Calculated properties

With LDA, we obtain for B7N5P2 (space group I-4m2) a me* of 0.83 m_0. With LDA, we obtain for trigonal Cd2Pb4SeTe5 (space group #156) (remark: doubtful: it includes the strain energy of another functional's geometry) a formation energy from the elements of -0.3 eV/atom. Calculations on cubic intermetallic Fe7Pt (space group #229) (same cell size and shape as Fe7Ni) with GGA-PBEsol yield a lowest optical-branch frequency at the BZ center (negative for an imaginary mode) of 127.3 cm^-1. With MACE-MPA-0 (machine-learned potential), we obtain for tetragonal AlAgSiS4 (space group #82) a Hill shear modulus of 17.73 GPa, an E_VRH of 46.45 GPa, a C11 of 58.87 GPa, a C12 of 24.04 GPa, a C13 of 35.83 GPa and a C33 of 60.24 GPa.